Calculated properties

Compound & Symmetry & System & Functional & Remark & Result \\
\hline
Si(110) surface with all other surface sites capped by H & - & reaction SiH2Cl2(g) → SiHCl2* + H* (dissociative adsorption) at two bonded surface atoms (bare Si and bare Si), A = 1.25 nm² per surface cell & rev-vdW-DF2//r²SCAN+rVV10 & not checked against measurements & pre-reaction adsorption energy, negative when bound -0.39 eV; reaction energy from separated reactants to product -2.24 eV \\
monoclinic HfO2 & P21/c & La substituting for Hf (La_{Hf}), charge +1, spin 1, about C1 symmetry, nucleus: Hf with 7 O at 2.02 to 2.45 Å, 2.05 Å from the atom with the most spin & hybrid DFT (HSE06) & a lower, rearranged state exists; the isotropic part lacks core polarization & principal component of A(¹⁷⁷Hf) with the smallest absolute value -10.7 MHz; hafnium-177 hyperfine interaction tensor eigenvalue with the middle absolute value -11.2 MHz; ¹⁷⁷Hf A-tensor eigenvalue of largest magnitude -12.5 MHz \\
RuAl(110) (clean surface) & - & C atom (bonded to 2 C and O, and to Ru of the surface; one of 2 alike) of intact adsorbed acetylacetone (enol), areal coverage of 1.00 per square nanometer & RPBE ΔSCF on r²SCAN+rVV10 geometries & not checked against measurements & core-level C 1s binding-energy shift (relative to C bonded to O and 2 C in gaseous Hacac, 1.31, 1.38 and 1.49 Å from its heavy neighbours, after adding the adsorbate-free surface's work function) -2.21 eV \\
reaction Ti(cyclo[CCHCHCHCH])Cl3* → TiCl3* + cyclo[CCHCHCHCH]* on Si-terminated C54-TiSi2(111) & - & - & optB88-vdW//rev-vdW-DF2 & the same calculation in rev-vdW-DF2 missed its lab check & Ea from the adsorbed reactant 1.17 eV \\